Simulation summary

crystal & symmetry & system & theory & result & experimental value \\
\hline
HgIn2S4 & R3m & - & r2SCAN+rVV10 & density 5.40 g/cm³; energy above competing phases 117 meV/atom; cohesive energy 3.16 eV/atom; states at Fermi level 0.05 per eV per atom & HgIn2S4 (spinel, Fd-3m): density 5.815 g/cm³ (calculated from lattice parameter, X-ray density) \\
CaSn2N2 & P-3m1 & - & optB86b-vdW & net moment 0.00 μB per atom & - \\
RbTl3Br4 & Pm-3m & - & Pollmann-Büttner model on r2SCAN+rVV10, with the ions' screening & binding energy of the direct exciton with the ions' screening 0.0669 eV; radius of the direct exciton with the ions' screening 13.0 Å & - \\
Cs2Ni3S4 & Fmmm & temperature: 600, bands: hse06, carriers: electrons, doping: 21 & perturbation theory (r2SCAN) & electronic permittivity, as AMSET was given it 6.1 & - \\
WSeS & P-3m1 & - & r2SCAN+rVV10 & energy of formation -0.75 eV per atom & - \\
AcBiI & Cmcm & wavelength: 633, thickness: 10 & r2SCAN, for the best-conducting or the mean polarisation & energy of the lowest plasmon for the best-conducting or the mean polarisation 11.28 eV; photon energy at which transitions between bands give an ε2 of 1 for the best-conducting or the mean polarisation 0.44 eV & - \\
K2CdGe2F12 & P-4 & gap: G0W0, wavelength: 193, thickness: 500 & r2SCAN with independent particles and G0W0's gap & spread of the onset of absorption between polarisations 0.20 eV; absorption coefficient at 193 nm 0.00 per μm; electronic permittivity by independent particles 1.84; Abbe number 146.0 & - \\
Ge2O3S & C2 & - & DFT-r2SCAN & volume 17.9 Å³ per atom & - \\
Li2ScBi & Fm-3m & - & DFT-PBEsol & energy of formation -0.23 eV per atom & - \\
Ti2MnBe & Fm-3m & - & DFT-r2SCAN & phonon-limited resistivity at 300 K along the best direction in r2SCAN 27.56 μΩ cm & - \\
Sm2VPO8 & P2_1 & temperature: 300 & Boltzmann equation in PET-OMat, on a structure that the potential relaxed and DFT didn't & share of the lattice thermal conductivity that is tunnelling between modes at 300 K by the Boltzmann equation in a learned potential 24 %; share of the heat-carrying phonons' scattering that is by four-phonon collisions at 300 K by the Boltzmann equation in a learned potential 7 %; free path beyond which half of the heat is carried at 300 K by the Boltzmann equation in a learned potential 9.7 nm; lattice thermal conductivity along a at 300 K by the Boltzmann equation in a learned potential 1.44 W/(m K); lattice thermal conductivity along b at 300 K by the Boltzmann equation in a learned potential 1.87 W/(m K); lattice thermal conductivity along c at 300 K by the Boltzmann equation in a learned potential 1.55 W/(m K) & - \\
Li2VO2N & C2/m & - & DFT-HSE06 & calculated least direct gap 3.24 eV & - \\
Mg2PaN3 & C2/m & - & DFT-HSE06 & calculated least direct gap 3.30 eV & - \\
LiBi2 & Fm-3m & - & DFT-PBEsol & resistivity at 300 K 14.8 μΩ cm & - \\
YSc6Os3 & P4/mmm & - & DFT-r2SCAN & net moment 0.00 μB per atom & - \\
Cd2B5O9I·H2O & P1 & - & DFT-r2SCAN & net moment 0.00 μB per atom & - \\